Q: What does r²SCAN+rVV10 give for Sn5Te6 in C2/m?
A: The shear modulus G is 17 GPa and the Young's modulus of elasticity is 45 GPa.

Q: What does r²SCAN+rVV10 give for InS6Sc3 in R3?
A: The D_calc is 3.45 g/cm³, the energy relative to competing phases is 41 meV atom⁻¹ and the cohesion energy is 5.19 eV atom⁻¹.

Task: estimate the r2SCAN result for Al2AsP in P-4m2.
Answer: formation energy from the elements -0.68 eV atom⁻¹

Q: What does r2SCAN give for CoPtTi in Pmmn?
A: The formation energy from the elements is -0.62 eV atom⁻¹.

Q: What does r²SCAN+rVV10 give for H2NaO2Rb in I4/mcm?
A: The net spin moment is 0.00 Bohr magnetons per atom.

Task: estimate the r²SCAN+rVV10 result for BeGeRu2 in Fm-3m.
Answer: D_calc 9.76 g/cm³, energy relative to competing phases 41 meV atom⁻¹, cohesion energy 5.61 eV atom⁻¹ and N(E_F) 0.71 per eV per atom

Q: What does r²SCAN+U give for Bi4MnFe3O12 in P1?
A: The maximum local moment m_max is 3.89 μB, the magnetization is 0.05 T and the ferromagnetic stabilization energy relative to the lowest competing magnetic order is -138 meV per magnetic atom.

Task: estimate the r2SCAN result for SiTaTi in Fmmm.
Answer: formation energy from the elements -0.69 eV atom⁻¹

Task: estimate the r2SCAN result for CuNd3Si3 in Imm2.
Answer: D_calc 6.09 g/cm³, energy relative to competing phases 16 meV atom⁻¹ and N(E_F) 0.39 per eV per atom

Q: What does r2SCAN give for the B6Ta2Zr(11-26) surface in P6/mmm?
A: The γ_surf is 2.22 J m⁻².

Task: estimate the HSE06 result for Na3LaO3 in P-31m.
Answer: calculated band-gap energy 4.33 eV

Task: estimate the r²SCAN+rVV10 result for LiNbRb2S4 in Fddd.
Answer: D_calc 2.88 g/cm³, energy relative to competing phases 9 meV atom⁻¹ and cohesion energy 4.23 eV atom⁻¹

Q: What does r²SCAN+rVV10 give for the (001) face of LiOH (lithium hydroxide) in P4/nmm?
A: The valence band maximum below the vacuum level is 5.22 eV.

Task: estimate the r²SCAN+rVV10 result for SiAsTe3 in R-3.
Answer: atomic volume 29.7 Å^3/atom

Task: estimate the r²SCANh result for Ba3Fe2O6 in I4/mmm.
Answer: maximum local moment m_max 3.71 μB, magnetization 0.00 T and ferromagnetic stabilization energy relative to the lowest competing magnetic order -177 meV per magnetic atom

Q: What does r2SCAN give for GePtSe in Pca2_1?
A: The net spin moment is 0.00 Bohr magnetons per atom.